Relaxed structures from a DFT study of Al on In's site at the P core of the 30° Shockley partial in InP (F-43m)

They can include metastable forms and reference structures, such as a clean host or a free molecule. Learned potentials proposed many of the starting structures, and made any amorphous part.

The defect in the dipole's cell (AlIn287P288, charge +2), relaxed in r2SCAN:
576
Lattice="22.3452 -20.4671 0.9988 21.172 20.4671 -0.9253 0 0 16.707" pbc="T T T"
P 13.006 9.774 -0.4
In 27.542 7.232 -0.25
P 27.513 9.782 -0.253
In 15.433 10.618 -0.274
In 29.909 10.645 -0.336
P 15.465 13.185 -0.254
P 17.892 6.387 -0.224
P 25.143 6.376 -0.187
In 20.309 7.227 -0.187
P 20.283 9.782 -0.207
In 22.696 10.629 -0.201
P 22.701 13.185 -0.166
In 17.891 14.034 -0.175
In 25.107 14.037 -0.199
P 22.81 2.967 -0.099
In 17.965 3.836 -0.149
In 25.208 3.823 -0.126
P 17.963 16.598 -0.084
P 25.134 16.591 -0.117
In 20.392 17.466 -0.062
In 22.944 0.415 0.039
In 15.83 0.443 0.052
In 20.703 -2.982 0.174
In 28.001 -2.998 0.246
P 13.467 -0.428 0.248
In 13.538 -2.998 0.31
P 30.527 -7.242 0.398
P 32.968 -3.76 0.376
In 11.176 -6.557 0.485
In 32.945 -6.355 0.49
P 11.227 -4.042 0.502
P 8.74 -7.282 0.622
In 6.352 -3.008 0.737
In 35.418 -3.023 0.807
P 6.42 -0.448 0.886
In 4.082 0.464 0.998
P 42.951 -0.44 1.1
P 35.722 -0.456 1.179
In 40.563 0.432 1.164
P 4.413 3 1.243
In 6.865 3.826 1.306
P 6.924 6.382 1.424
In 35.994 3.938 1.469
P 35.98 6.469 1.54
P 10.072 -0.59 1.647
In 33.556 0.676 1.587
In 9.366 7.184 1.623
P 11.905 2.764 1.737
P 33.572 3.157 1.695
In 31.146 7.29 1.715
P 31.135 9.83 1.737
In 11.795 10.649 1.669
P 14.232 6.345 1.768
P 28.76 6.402 1.837
P 16.648 9.771 1.825
In 26.31 10.636 1.842
In 14.282 3.78 1.853
In 28.794 3.854 1.881
P 21.523 6.378 1.908
In 16.655 7.207 1.855
In 23.931 7.229 1.899
P 23.905 9.783 1.885
In 19.068 10.621 1.88
P 19.091 13.183 1.914
P 26.312 13.191 1.875
In 21.507 14.039 1.932
P 19.183 2.976 1.959
P 26.419 2.968 1.971
In 21.591 3.825 1.977
P 21.568 16.598 2.021
In 23.981 17.466 1.997
P 24.188 -0.441 2.128
P 31.392 -0.436 2.097
Al 12.206 0.393 2.078
In 19.345 0.428 2.138
In 26.583 0.418 2.104
In 21.951 -16.614 2.242
P 16.947 -0.427 2.183
P 19.536 -17.477 2.284
P 22.009 -14.057 2.33
In 24.428 -13.208 2.339
In 21.999 -6.389 2.341
P 21.933 -3.834 2.267
In 17.104 -2.978 2.297
In 24.345 -2.994 2.28
In 17.221 -13.169 2.384
P 17.205 -10.622 2.419
P 24.448 -10.648 2.372
In 19.617 -9.783 2.372
In 26.87 -9.809 2.421
P 19.586 -7.23 2.356
P 26.863 -7.244 2.391
In 14.752 -6.395 2.444
P 14.71 -3.841 2.404
P 29.252 -3.834 2.371
In 31.681 -2.998 2.427
In 29.286 -6.406 2.468
In 9.979 -3.071 2.483
P 31.728 -10.704 2.568
In 12.375 -9.808 2.562
P 12.357 -7.263 2.608
P 34.161 -7.235 2.607
In 7.541 -6.422 2.716
In 36.596 -6.421 2.823
P 7.576 -3.869 2.774
In 7.866 0.427 2.808
P 36.649 -3.847 2.907
In 39.097 -3.013 3.002
P 2.976 -0.442 3.097
P 39.3 -0.448 3.221
In 0.592 0.437 3.153
In 36.945 0.481 3.296
P 8.143 2.927 3.379
P 37.108 3.022 3.553
In 10.613 3.679 3.737
P 10.595 6.271 3.723
In 34.782 7.279 3.655
In 32.325 3.949 3.804
P 32.363 6.475 3.795
In 13.002 7.195 3.836
P 13.006 9.772 3.776
In 29.922 10.667 3.831
In 27.543 7.248 3.927
P 27.523 9.799 3.922
In 15.43 10.625 3.902
P 15.455 13.195 3.923
P 15.527 2.969 3.977
P 29.991 3.003 3.986
In 17.952 3.815 4.033
In 25.205 3.83 4.049
P 17.885 6.371 3.955
P 25.147 6.382 3.986
In 20.303 7.221 3.991
P 20.285 9.779 3.97
In 22.698 10.632 3.976
P 22.716 13.192 4.009
In 17.883 14.035 4
In 25.126 14.052 3.976
P 22.811 2.969 4.072
P 17.942 16.599 4.091
P 25.194 16.613 4.056
In 20.369 17.461 4.114
P 27.783 -0.454 4.221
P 13.128 -0.386 4.205
P 20.579 -0.438 4.212
In 15.608 0.422 4.2
In 22.97 0.419 4.201
In 30.138 0.468 4.161
P 23.135 -17.474 4.329
In 25.559 -16.614 4.338
In 20.719 -2.989 4.349
In 18.357 -16.6 4.383
P 25.629 -14.058 4.433
In 20.809 -13.196 4.424
P 23.211 -7.238 4.438
In 18.378 -6.39 4.447
P 18.318 -3.837 4.38
P 25.573 -3.843 4.388
In 27.992 -3.008 4.435
In 13.458 -2.94 4.44
P 18.394 -14.045 4.466
In 28.056 -13.218 4.502
P 28.088 -10.655 4.521
P 20.816 -10.639 4.46
In 16.003 -9.789 4.521
In 23.233 -9.796 4.457
P 15.974 -7.24 4.515
In 25.631 -6.404 4.468
P 13.601 -10.652 4.616
In 30.518 -9.822 4.636
P 30.526 -7.243 4.579
P 32.971 -3.771 4.576
In 11.115 -6.35 4.669
In 32.947 -6.367 4.674
P 11.058 -3.762 4.691
P 8.735 -7.251 4.795
In 6.438 -2.996 4.903
In 35.421 -3.011 4.998
P 6.744 -0.438 4.992
In 4.298 0.426 5.131
P 42.865 -0.443 5.272
In 40.482 0.438 5.339
P 35.695 -0.441 5.364
P 4.45 2.979 5.409
In 6.891 3.81 5.465
P 6.936 6.372 5.585
In 35.984 3.933 5.676
P 35.976 6.466 5.739
In 9.373 7.177 5.781
In 11.796 10.65 5.846
In 33.534 0.677 5.884
P 11.846 2.89 5.933
P 33.559 3.161 5.892
In 31.137 7.298 5.894
P 31.131 9.836 5.905
In 14.278 3.794 6.039
P 14.232 6.357 5.95
P 28.752 6.405 6.011
In 16.658 7.214 6.03
P 16.65 9.777 5.997
In 26.305 10.624 6.019
P 19.188 2.974 6.133
P 26.404 2.967 6.145
In 28.776 3.859 6.077
P 21.524 6.373 6.084
In 23.931 7.222 6.076
P 23.901 9.775 6.061
In 19.071 10.625 6.054
P 19.094 13.186 6.083
P 26.298 13.175 6.057
In 21.511 14.042 6.101
In 21.596 3.82 6.153
P 21.574 16.602 6.182
In 23.986 17.477 6.151
P 16.935 -0.431 6.254
P 24.154 -0.449 6.308
P 31.362 -0.449 6.281
In 19.338 0.423 6.262
In 26.538 0.416 6.285
In 21.934 -16.611 6.421
In 17.091 -2.98 6.447
P 19.516 -17.476 6.464
P 22 -14.055 6.508
In 24.418 -13.202 6.518
P 24.444 -10.644 6.549
P 19.58 -7.232 6.542
In 21.993 -6.393 6.523
P 14.692 -3.83 6.505
P 21.925 -3.839 6.452
In 24.335 -3 6.461
In 12.1 0.394 6.496
In 17.217 -13.171 6.571
P 17.202 -10.623 6.608
In 19.614 -9.785 6.554
In 26.867 -9.809 6.601
P 26.859 -7.246 6.57
In 14.751 -6.387 6.591
P 29.244 -3.838 6.555
In 31.673 -3.007 6.626
P 31.732 -10.709 6.738
In 12.375 -9.815 6.697
P 12.359 -7.27 6.694
In 29.283 -6.41 6.651
P 34.162 -7.237 6.789
In 7.526 -6.45 6.904
In 9.922 -3.1 6.917
In 36.591 -6.406 7.006
P 7.526 -3.906 6.995
P 36.637 -3.833 7.102
In 39.088 -3.007 7.185
P 2.998 -0.427 7.181
In 7.681 0.442 7.229
In 0.602 0.436 7.262
P 39.273 -0.445 7.414
In 36.902 0.464 7.541
P 8.094 2.96 7.583
P 9.935 -0.627 7.727
P 37.098 3.012 7.749
In 34.764 7.306 7.846
P 10.578 6.314 7.912
In 10.563 3.735 7.95
In 32.319 3.957 8.012
P 32.349 6.489 7.969
In 12.998 7.208 8.016
P 13.008 9.782 7.955
In 29.908 10.641 8.009
P 15.557 2.975 8.148
P 17.896 6.387 8.13
In 27.54 7.229 8.114
P 20.285 9.782 8.146
P 27.512 9.779 8.101
In 15.434 10.629 8.075
P 15.465 13.197 8.093
P 29.98 3.002 8.156
In 17.968 3.836 8.205
In 25.205 3.818 8.238
P 25.141 6.371 8.166
In 20.313 7.226 8.167
In 22.697 10.628 8.153
P 22.699 13.184 8.187
In 17.892 14.039 8.172
In 25.105 14.035 8.154
P 25.129 16.589 8.234
In 30.094 0.461 8.328
P 22.806 2.964 8.255
P 17.963 16.601 8.258
In 20.39 17.469 8.285
P 27.737 -0.456 8.379
P 20.525 -0.431 8.388
In 15.851 0.44 8.378
In 22.932 0.411 8.384
P 23.14 -17.477 8.492
In 25.566 -16.618 8.495
In 20.694 -2.982 8.524
P 13.509 -0.475 8.451
In 18.339 -16.605 8.569
P 25.633 -14.061 8.597
P 18.391 -14.05 8.648
In 20.805 -13.2 8.606
P 20.816 -10.644 8.638
In 23.231 -9.801 8.638
P 23.209 -7.244 8.616
In 18.36 -6.38 8.625
In 25.627 -6.407 8.647
P 18.286 -3.825 8.552
P 25.565 -3.849 8.565
In 13.545 -3.028 8.633
In 27.979 -3.004 8.617
In 28.064 -13.232 8.669
P 28.091 -10.666 8.695
In 15.985 -9.773 8.699
P 15.948 -7.218 8.689
P 13.574 -10.613 8.797
In 30.52 -9.828 8.808
P 30.527 -7.249 8.756
In 11.175 -6.563 8.835
P 11.226 -4.05 8.846
P 32.977 -3.769 8.76
In 32.946 -6.358 8.854
P 8.738 -7.287 8.97
In 6.346 -3.008 9.089
In 35.419 -2.936 9.191
P 6.393 -0.446 9.225
In 4.06 0.467 9.34
P 42.94 -0.437 9.433
In 40.546 0.429 9.489
P 35.591 -0.387 9.572
P 4.41 3 9.595
In 6.863 3.827 9.66
P 6.924 6.384 9.777
In 35.926 3.905 9.864
P 35.972 6.449 9.907
P 9.977 -0.636 9.972
In 9.363 7.193 9.976
In 11.796 10.656 10.026
P 11.896 2.92 10.077
P 33.522 3.131 10.052
P 14.247 6.381 10.122
In 31.135 7.305 10.074
P 31.13 9.843 10.088
In 14.306 3.825 10.202
P 28.759 6.391 10.194
In 16.67 7.227 10.206
P 16.654 9.787 10.173
P 23.904 9.779 10.239
In 19.075 10.63 10.232
In 26.309 10.63 10.198
P 26.305 13.184 10.228
P 19.184 2.976 10.314
P 26.421 2.965 10.33
In 21.594 3.821 10.335
In 28.808 3.836 10.277
P 21.525 6.376 10.263
In 23.934 7.224 10.256
P 19.093 13.19 10.264
In 21.508 14.044 10.283
In 23.98 17.468 10.348
P 31.259 -0.463 10.388
P 21.567 16.602 10.369
P 16.942 -0.423 10.533
P 24.156 -0.447 10.482
In 12.247 0.408 10.478
In 19.345 0.427 10.491
In 26.548 0.412 10.468
P 19.527 -17.482 10.634
In 21.941 -16.618 10.592
P 21.918 -3.837 10.62
In 17.098 -2.975 10.65
In 24.33 -2.999 10.635
P 22.006 -14.061 10.683
In 17.204 -13.174 10.746
In 24.425 -13.214 10.693
P 24.444 -10.655 10.726
In 19.61 -9.785 10.727
P 26.853 -7.257 10.745
P 19.577 -7.231 10.71
In 21.989 -6.392 10.695
P 29.227 -3.856 10.729
In 33.499 0.665 10.683
P 17.197 -10.623 10.775
In 26.866 -9.818 10.775
In 14.75 -6.39 10.796
In 29.275 -6.419 10.825
P 14.703 -3.835 10.754
In 9.963 -3.098 10.827
In 31.639 -2.974 10.774
P 31.729 -10.697 10.922
In 12.374 -9.804 10.92
P 12.355 -7.258 10.961
P 34.165 -7.231 10.966
In 7.533 -6.436 11.067
P 7.56 -3.886 11.126
In 36.598 -6.409 11.172
In 7.827 0.426 11.154
P 36.661 -3.842 11.253
In 39.11 -3.011 11.354
P 2.973 -0.44 11.447
In 0.586 0.436 11.494
P 39.361 -0.458 11.564
In 36.978 0.385 11.647
P 8.139 2.924 11.733
P 37.101 2.964 11.904
In 34.775 7.287 12.012
In 10.597 3.716 12.107
P 10.587 6.3 12.087
P 13.008 9.779 12.132
In 32.376 3.997 12.173
P 32.349 6.52 12.155
In 13.002 7.204 12.193
In 29.922 10.666 12.189
P 15.529 2.972 12.327
P 30.04 2.968 12.341
P 17.889 6.376 12.308
P 25.151 6.378 12.344
In 20.306 7.224 12.345
In 27.55 7.242 12.285
P 20.286 9.782 12.323
P 27.524 9.795 12.277
In 15.433 10.627 12.253
In 22.7 10.634 12.329
P 15.46 13.193 12.269
In 25.125 14.053 12.33
P 22.816 2.969 12.432
In 17.953 3.819 12.386
In 25.213 3.824 12.412
P 22.715 13.194 12.363
In 17.886 14.035 12.354
P 17.95 16.595 12.445
P 25.191 16.615 12.41
In 30.122 0.393 12.518
In 20.373 17.461 12.468
P 27.74 -0.459 12.581
P 20.573 -0.435 12.576
In 15.661 0.428 12.588
In 22.968 0.418 12.569
P 23.133 -17.475 12.677
In 18.324 -16.616 12.732
In 25.557 -16.615 12.69
P 25.559 -3.852 12.74
P 18.312 -3.833 12.735
In 20.714 -2.986 12.706
P 13.222 -0.429 12.722
P 18.392 -14.057 12.816
P 25.631 -14.059 12.786
In 20.804 -13.203 12.777
P 20.812 -10.645 12.812
In 23.229 -9.801 12.81
P 23.205 -7.243 12.79
In 18.375 -6.386 12.803
In 25.624 -6.409 12.821
In 13.474 -2.977 12.825
In 27.974 -3.006 12.788
In 28.058 -13.218 12.858
P 28.092 -10.655 12.875
In 16.002 -9.778 12.877
P 15.968 -7.228 12.874
P 30.534 -7.239 12.931
P 32.989 -3.741 12.91
P 13.603 -10.642 12.972
In 30.522 -9.817 12.993
In 11.111 -6.346 13.023
In 32.95 -6.333 13.023
P 11.056 -3.757 13.042
P 8.733 -7.252 13.149
In 6.437 -3 13.258
In 35.458 -2.985 13.351
P 6.742 -0.442 13.353
In 4.294 0.424 13.488
In 33.599 0.658 13.495
P 42.896 -0.446 13.63
In 40.517 0.433 13.687
P 35.844 -0.475 13.783
P 4.448 2.978 13.762
In 6.89 3.808 13.819
P 6.935 6.371 13.942
In 35.963 3.916 14.005
P 35.985 6.457 14.082
P 33.58 3.107 14.225
In 9.371 7.179 14.154
In 11.795 10.654 14.2
P 11.848 2.883 14.286
P 14.232 6.357 14.303
In 31.136 7.309 14.256
P 16.649 9.777 14.35
P 31.131 9.847 14.269
In 14.277 3.794 14.39
In 28.813 3.838 14.402
P 21.525 6.376 14.439
P 28.761 6.393 14.367
In 16.658 7.215 14.382
In 23.933 7.224 14.428
P 23.902 9.778 14.415
In 19.071 10.625 14.408
In 26.307 10.627 14.372
P 19.094 13.186 14.44
P 26.3 13.179 14.411
P 19.188 2.976 14.488
P 26.426 2.968 14.506
In 21.596 3.822 14.507
In 21.511 14.043 14.457
P 21.575 16.603 14.54
In 23.988 17.478 14.508
P 31.495 -0.379 14.599
In 19.346 0.426 14.638
P 16.946 -0.432 14.651
P 24.167 -0.444 14.678
In 26.557 0.416 14.659
P 19.52 -17.477 14.806
In 21.934 -16.612 14.77
P 21.927 -3.836 14.807
In 17.096 -2.982 14.811
In 24.338 -2.997 14.815
P 22.004 -14.055 14.859
In 17.218 -13.172 14.916
In 24.421 -13.2 14.871
P 24.447 -10.642 14.901
In 19.617 -9.784 14.906
P 19.582 -7.23 14.894
P 26.866 -7.241 14.92
In 21.995 -6.391 14.876
P 14.697 -3.828 14.9
P 29.26 -3.826 14.894
In 31.675 -2.921 14.929
In 12.119 0.405 14.935
P 17.206 -10.623 14.958
In 26.87 -9.804 14.953
In 14.752 -6.385 14.962
In 29.289 -6.395 14.995
P 31.732 -10.707 15.099
In 12.375 -9.806 15.05
P 12.358 -7.261 15.05
P 34.162 -7.232 15.136
In 7.529 -6.447 15.26
P 7.534 -3.901 15.349
In 9.932 -3.092 15.277
In 36.6 -6.429 15.357
P 36.663 -3.865 15.444
In 39.104 -3.01 15.541
P 3.01 -0.428 15.548
In 0.612 0.436 15.629
In 7.692 0.442 15.589
P 39.358 -0.456 15.785
In 37.001 0.464 15.845
P 8.098 2.958 15.937
P 9.954 -0.616 16.106
P 37.124 3.011 16.077
In 34.772 7.31 16.174
In 10.578 3.698 16.326
In 32.359 3.943 16.288
P 10.582 6.285 16.276
P 32.364 6.479 16.323
In 12.995 7.197 16.372
P 15.555 2.975 16.5
P 30.015 3.006 16.511
In 30.189 0.461 16.628
P 27.817 -0.444 16.745
P 23.141 -17.475 16.846
In 25.567 -16.618 16.849
P 20.54 -0.43 16.754
In 18.359 -16.602 16.913
P 18.297 -3.827 16.911
P 25.582 -3.839 16.916
P 25.633 -14.061 16.952
P 18.401 -14.048 16.994
In 20.813 -13.196 16.956
In 28.063 -13.23 17.024
P 28.091 -10.663 17.048
P 20.822 -10.64 16.99
In 15.99 -9.777 17.05
In 23.237 -9.795 16.989
P 15.956 -7.224 17.049
P 23.218 -7.237 16.967
In 18.366 -6.382 16.98
In 25.636 -6.399 16.996
P 13.577 -10.61 17.147
In 30.518 -9.823 17.165
